Simulation summary

bare Ru(0001) versus 4H-SiC(0001), with one OH on each top Si atom, initial uptake of bis(ethylcyclopentadienyl)ruthenium after the inhibitor (dimethylamino)trimethylsilane (100 Pa; a full layer wherever it stays), at 10 Pa precursor / transition-state theory on r²SCAN+rVV10 (no better than guessing on published processes) (remark: this method missed its lab check on sticking probabilities; first steps on ideal surfaces, not a film's selectivity; this approach missed its lab check on selectivity; uptake on Ru(0001) is rough; uptake on hydroxylated SiC may be too high) / log10 of the uptake rate on Ru(0001) over that on hydroxylated SiC at 150 °C: 25.9 / log10 of the uptake rate on Ru(0001) over that on hydroxylated SiC at 250 °C: 20.9 / log10 of the uptake rate on Ru(0001) over that on hydroxylated SiC at 350 °C: 17.5